Simulation summary

When MgZnO2 (P-6m2) is calculated with r2SCAN+D3(BJ), the cell volume per atom is 11.0 A^3/atom.